Computed values

formula; symmetry; case; method; remark; result
the gas-phase oxidative addition RuCl4 + HI → RuHCl4I; -; -; PW6B95-D3(BJ)//ωB97X-D3(BJ); "the same calculation in ωB97M-V missed its lab check on activation energies; a ground state's spin is unsure; spin-contaminated; a far lower saddle may exist"; activation enthalpy at 298 K (from separated reactants, triplet path) 121.7 kJ/mol
theta-alumina; -; Mg_Al–Mg_Al pair, charge 0, spin 1, on the Al site with 6 O at a mean 1.93 Å and the Al site with 6 O at a mean 1.93 Å, about Ci symmetry, nucleus: Al with 4 O at 1.73 to 1.82 Å, 1.82 Å from the atom with the most spin, mean of 2 alike; HSE06 hybrid DFT; the isotropic part lacks core polarization; "isotropic ²⁷Al hyperfine coupling a -11.4 MHz; axial ²⁷Al hyperfine coupling b (A∥ = a + 2b) 0.73 MHz"
gallium phosphide (GaP); -; Zn_Ga–V_P pair, in its lowest form at each charge; DD-r2SCAN; not checked against measurements; "relaxation volume (charge -1, Fermi level at the valence band top) -12.5 Å³; relaxation volume (charge -1, Fermi level at the conduction band bottom) -9.6 Å³; slope of the formation energy with tensile biaxial strain in the (001) plane (charge -1, Fermi level at the valence band top, minimum over orientations) 44 meV/%; slope of the formation energy with tensile biaxial strain in the (001) plane (charge -1, Fermi level at the valence band top, maximum over orientations) 154 meV/%; slope of the formation energy with tensile strain under uniaxial stress along [110] (charge -1, Fermi level at the valence band top, minimum over orientations) 9 meV/%; slope of the formation energy with tensile strain under uniaxial stress along [110] (charge -1, Fermi level at the valence band top, maximum over orientations) 132 meV/%"
Ta/V(110) (single adatom); -; -; r2SCAN+rVV10; "this method missed its lab check on barriers; the slab's magnetism may be an artefact"; hopping diffusion barrier in the easiest direction 0.223 eV
Si at the Ru/Ti coincidence interface (Ru(0001) ∥ Ti(0001)); -; one solute atom per 1.01 nm², matched at 16:13 surface cells, rotated by 13.9°, Ti strained by 2.2% and 2.2%; r2SCAN meta-GGA; "not checked against measurements; an idealized interface, with no sites tried inside the Ti; a lower structure may exist"; segregation energy from a substitutional site in bulk Ru (negative if bound) (most stable site) -0.66 eV
titanium diffusion in the Cu lattice; -; -; RPBE; the same calculation in r2SCAN missed its lab check; activation energy including any defect formation 1.62 eV
diamond-cubic Ge; Fd-3m; interstitial Ti, at the measured lattice, charge +1, spin 3/2, about Td symmetry, nucleus: Ti with 10 Ge at 2.57 to 2.88 Å, part of the defect and with the most spin; DD-PBE0 on HSE06 geometries; "transition-metal guests' couplings missed their lab check; much of the isotropic part may be the PAW potential's error; the orbital term is left out, and may be large"; isotropic ⁴⁷Ti hyperfine coupling a 13.0 MHz
ferroelectric orthorhombic hafnium oxide; -; Al_Hf–Ti_Hf pair, charge 0, spin 1/2, about C1 symmetry, nucleus: Ti with 7 O at 1.84 to 2.70 Å, part of the defect, 2.7 Å from the atom with the most spin; PBEsol on HSE06 geometries; "transition-metal guests' couplings missed their lab check; a lower, rearranged state exists; the electron may be partly the host's own"; "isotropic ⁴⁷Ti hyperfine coupling a 0.84 MHz; axial ⁴⁷Ti hyperfine coupling b (A∥ = a + 2b) -0.07 MHz"